DFT results

Crystal  System  Functional  Remark  Result
In-Ga-Zn oxide (amorphous, 1:4:1 metal atomic ratio)  metal with a share of the trapped electrons at an O vacancy (charge 0)  LAK on r²SCAN geometries  such values missed their lab check, which had only other elements; a learned potential made the glass; some sites may ionize in a larger cell; some sites include a lasting rearrangement of the glass  mean absolute nuclear quadrupole coupling constant C_Q of indium-115 across 10 sites where that atom is indium 268 MHz; min abs(C_Q) for ¹¹⁵In over 10 sites where that atom is In 102 MHz; max abs(C_Q) for ¹¹⁵In over 10 sites where that atom is In 489 MHz; ¹¹⁵In NQCC (C_Q) magnitude scatter (1σ, N = 10 In sites) 128 MHz
amorphous In-Zn mixed oxide with a molar In-to-Zn ratio of 2:1  metal with a share of the trapped electrons at an O vacancy (charge 0)  HSE06 on r²SCAN geometries  such values missed their lab check, which had only other elements; a learned potential made the glass; some sites may ionize in a larger cell; some sites aren't minima in HSE06; some sites include a lasting rearrangement of the glass  mean magnitude of the ¹¹⁵In quadrupolar coupling constant C_Q over the 3 sites coordinated by 5 O 138 MHz
amorphous In-Ga oxide (In:Ga = 1:2)  metal with a share of the trapped electrons at an O vacancy holding one H (charge -1; with two electrons trapped on metals)  HSE06 on r²SCAN geometries  such values missed their lab check, which had only other elements; a learned potential made the glass; some sites may ionize in a larger cell; some sites aren't minima in HSE06; some sites include a lasting rearrangement of the glass; most sites are probably less stable than at charge +1  mean absolute nuclear quadrupole coupling constant C_Q of indium-115 across 28 sites where that atom is indium 314 MHz; min abs(C_Q) for ¹¹⁵In over 28 sites where that atom is In 134 MHz; max abs(C_Q) for ¹¹⁵In over 28 sites where that atom is In 517 MHz; ¹¹⁵In NQCC (C_Q) magnitude scatter (1σ, N = 28 In sites) 101 MHz; mean magnitude of the ¹¹⁵In quadrupolar coupling constant C_Q over the 5 sites coordinated by 3 O 421 MHz; mean magnitude of the ¹¹⁵In quadrupolar coupling constant C_Q over the 13 sites coordinated by 4 O 296 MHz